DFT results

intermetallic TaIrCoAl in R3m, #160, -1% biaxial strain in the (110) plane
functional: HSE
computed VBM–CBM gap: 1.09 eV